Relaxed structures from a DFT study of the aqueous cleavage of the Si-O bond of Si(OH)2F-OH by HF2⁻ with NH4⁺; 3 further explicit waters, its parts already together

They can include metastable forms and fragments. Learned potentials proposed many of the starting structures.

The reactants' complex (3 F, 14 H, 1 N, 6 O and 1 Si atoms, singlet), relaxed in B3LYP-D4 in a continuum of water:
25
pbc="F F F"
O 1.895 0.56 0.291
Si 1.657 1.041 -1.247
O 1.531 -0.202 -2.273
F 2.972 1.839 -1.726
O 0.473 2.145 -1.332
F -2.097 -1.08 -0.072
F -0.919 -1.647 1.807
N -0.162 1.065 2.201
O -1.824 1.572 -0.066
O 1.649 -1.974 0.971
O -0.594 -1.776 -2.176
H 1.883 -0.422 0.499
H 0.719 -0.788 -2.249
H -0.402 1.955 -0.897
H -1.504 -1.389 0.901
H -0.444 0.084 2.37
H -0.885 1.503 1.599
H 0.727 1.051 1.664
H -0.057 1.574 3.083
H -2.038 0.61 -0.14
H -2.631 2.053 -0.305
H 0.713 -1.965 1.273
H 1.666 -2.583 0.216
H -1.145 -1.699 -2.969
H -1.183 -1.524 -1.424

The products' complex (3 F, 14 H, 1 N, 6 O and 1 Si atoms, singlet), relaxed in B3LYP-D4 in a continuum of water:
25
pbc="F F F"
O -2.458 0.508 -0.975
Si -1.289 0.14 -2.113
O 0.286 0.694 -2.013
F -0.834 -1.215 -1.177
O 0.605 2.054 1.645
F -1.746 1.473 -3.081
F -1.689 -0.874 -3.339
N 1.937 -0.445 1.45
O -1.748 0.665 1.71
O -0.544 -1.872 1.445
O 2.586 -0.58 -1.298
H -2.989 1.285 -1.204
H 0.449 1.522 -2.487
H 1.744 -0.166 -1.612
H -1.4 -0.242 1.838
H 0.697 2.564 2.464
H 2.278 -0.544 0.466
H 2.694 -0.644 2.111
H 1.575 0.525 1.592
H -0.288 1.624 1.704
H -2.048 0.654 0.772
H -0.706 -1.784 0.482
H -0.845 -2.76 1.689
H 2.579 -1.477 -1.664
H 1.149 -1.106 1.594

An intermediate (3 F, 14 H, 1 N, 6 O and 1 Si atoms, singlet), relaxed in B3LYP-D4 in a continuum of water:
25
pbc="F F F"
O 1.972 -1.418 -3.051
Si 0.773 -1.375 -1.889
O 1.091 -1.853 -0.305
F 1.218 0.231 -1.436
O -0.763 -0.796 -2.273
F -2.745 -0.201 1.199
F 0.318 -2.97 -2.322
N -0.074 -0.63 1.96
O 0.829 2.056 2.516
O 0.114 2.379 -0.175
O -2.096 0.973 -0.752
H 2.49 -0.602 -3.105
H 0.961 -2.802 -0.16
H -1.639 0.316 -1.348
H -1.362 -1.483 -2.602
H -1.09 -0.533 1.763
H 0.061 -1.258 2.758
H 0.401 -1.033 1.12
H 0.318 0.305 2.188
H 0.312 2.536 3.183
H 1.757 2.24 2.735
H 0.625 1.661 -0.604
H 0.36 2.328 0.774
H -2.47 0.335 0.305
H -1.362 1.592 -0.479

An intermediate (3 F, 14 H, 1 N, 6 O and 1 Si atoms, singlet), relaxed in B3LYP-D4 in a continuum of water:
25
pbc="F F F"
O -0.944 -2.2 -2.356
Si -0.28 -0.684 -2.444
O -1.019 0.657 -1.781
F -0.924 -0.384 -3.985
O 0.487 -1.038 -0.823
F 1.239 -0.468 -3.012
F -0.83 0.198 2.679
N -0.751 1.958 0.715
O 1.743 0.42 2.867
O 2.151 0.663 0.207
O -0.977 -1.834 1.138
H -1.508 -2.431 -3.109
H -1.552 1.174 -2.403
H 1.146 -0.366 -0.439
H -0.976 -1.058 1.778
H -0.817 1.266 1.519
H 0.164 2.418 0.738
H -1.482 2.67 0.805
H -0.857 1.463 -0.197
H 2.111 -0.398 3.233
H 0.752 0.291 2.867
H 2.075 0.568 1.196
H 3.069 0.437 -0.006
H -0.118 -1.362 -0.065
H -1.902 -1.96 0.877
